Calculated properties

We ran LDA on Y2AsO2 [I4/mmm, tetragonal] and found that its density of electronic states g(E) within roughly 0.2 eV on either side of the Fermi level is 0.154 states/eV per atom.